Formula & Symmetry & System & Functional & Remark & Result \\
\hline
Sr$_2$RuIO$_6$ & P$\bar{1}$ & - & r2SCAN & - & maximum local magnetic moment 1.42 μB; magnetization 0.00 T; energetic preference for ferromagnetism over the lowest-lying alternative ordering -62 meV per magnetic atom \\
GeBPO$_5$ & P2$_1$/c & - & r²SCAN+rVV10 & - & average volume per atom 12 Å^3/atom \\
Ga5BiP4 & P1 & - & r²SCAN+rVV10 & - & density ρ 5.26 g/cm3; energy relative to competing phases 41 meV/atom; E$_{coh}$ per atom 3.56 eV atom⁻¹; density of states at the Fermi level 0.08 per eV per atom \\
Ge2Sb2S5 & P-3m1 & (0001) surface & r²SCAN+rVV10 & - & VBM depth below vacuum 6.0 eV \\
Sr$_2$FeCrO$_5$ & P$\bar{6}$m2 & - & r²SCAN+U & - & formation energy per atom -2.5 eV atom⁻¹ \\
VCrGe$_2$ & Fm$\bar{3}$m & no spin & r2SCAN & - & formation energy per atom 0.3 eV atom⁻¹ \\
GeNbO$_4$ & P1 & - & r2SCAN & - & formation energy per atom -2.3 eV atom⁻¹ \\
CsRb$_2$TlAt$_4$ & R$\bar{3}$m & - & r²SCAN+rVV10 & - & bulk modulus B 15 GPa \\
NiMnTi2N4 & P4/mmm & - & r2SCAN & - & formation energy per atom -1.1 eV atom⁻¹ \\
YFeSc$_2$O$_6$ & P$\bar{1}$ & - & r²SCAN+U & - & maximum local magnetic moment 4.04 μB; magnetization 0.00 T; energetic preference for ferromagnetism over the lowest-lying alternative ordering -4 meV per magnetic atom \\
Mg3SnP2Se2 & P4/mmm & - & r²SCAN+rVV10 & - & magnetic moment per atom 0.0 Bohr magnetons per atom \\
Cu$_3$AgPO$_2$ & P1 & - & r²SCAN+rVV10 & the magnetic order is undecided & magnetic moment per atom 0.0 Bohr magnetons per atom \\